DFT results

* cubic LiWF6 (Fm-3m, no. 225), Br at the F position, 1 in 24: DFT (PBEsol) (remark: doubtful: the cells may differ in a second way, such as a distortion that only some of them made, so their differences needn't come from the stated change) substitution energy 2.76 eV
* orthorhombic Sr2Pt3AgGe4 (C222, no. 21), In at the Ge position (site 3 of 3), 1 in 12: MS1 (remark: doubtful: it includes the strain energy of another functional's geometry) substitution energy 0.26 eV
* monoclinic Ge3Bi2S6 (Cm, no. 8), As at the S position (site 3 of 6), 1 in 18: rVV10 substitution energy 0.57 eV
* NiNb2S4Se2, Sb at the S position (next to 3 Nb) in a sheet, 1 in 12: r²SCAN+SOC (remark: doubtful: it includes the strain energy of another functional's geometry) substitution energy 1.98 eV
* hexagonal WRh3 (P63/mmc, no. 194), Ir at the Rh position, 1 in 18: r²SCAN-L (remark: doubtful: it includes the strain energy of another functional's geometry) substitution energy -0.16 eV
* In3Ga2AlAs6 (Pmm2), Si substituting for Ga, 1 in 4: PET-OMAD-S (machine-learned potential) substitution energy 0.82 eV
* monoclinic Cd2Hg4Se3Te3 (Cm, no. 8), In at the Hg position (next to 2 Se and 2 Te), 1 in 12: DFT-LDA (remark: doubtful: it includes the strain energy of another functional's geometry) substitution energy -0.20 eV
* trigonal ordered Ta0.5Nb0.5W1.75Mo0.25 (P3m1, no. 156), Ti at the Nb position (14-fold site), 1 in 6: r²SCAN+SOC (remark: doubtful: it includes the strain energy of another functional's geometry) substitution energy 0.08 eV
* Ba2LaRuO6 (R-3), In substituting for Ru, 1 in 4: MACE-MPA-0 (machine-learned potential) (remark: not the ground state) substitution energy 0.29 eV
* scheelite-type CaMoO4 (I41/a), Na substituting for Ca, 1 in 8: DFT-LDA (remark: doubtful: it includes the strain energy of another functional's geometry) substitution energy 5.64 eV
* nevskite (bismuth monoselenide), Cd at the Bi position (site 2 of 3), 1 in 18: optB86b-vdW (remark: doubtful: it includes the strain energy of another functional's geometry) substitution energy -0.14 eV
* cubic double perovskite strontium aluminum niobate, Se at the Nb position, 1 in 4: DFT (r2SCAN) substitution energy 9.92 eV
* hexagonal LaPt6Ge3Si (P-6m2, no. 187), Ni at the Pt position (11-fold site), 1 in 18: DFT (r2SCAN) substitution energy 0.48 eV
* RuIrCu2Al8 (P422), Ag substituting for Cu (next to 8 Al and 2 Ru), 1 in 8: DFT (r2SCAN) substitution energy 1.14 eV
* NiAs-type AlAs (P63/mmc), Ni substituting for Al, 1 in 18: DFT (PBEsol) substitution energy 0.66 eV
* L11-ordered AuCu, Ni at the Au position, 1 in 16: hybrid DFT (HSE06) substitution energy 0.43 eV